Calculated properties

TaMn3Al2 (I4/mmm)
functional: r²SCAN
formation energy from the elements: -0.25 eV/atom

sodium gallium germanide (Na₅GaGe₂) (P2₁/m)
functional: r²SCAN
formation energy from the elements: -0.20 eV/atom